DFT results

We ran DFT (LDA) on an isolated sheet of Al3 Ga1 In2 Se4 Te2 (remark: doubtful) and found that its electron affinity is 4.1 eV.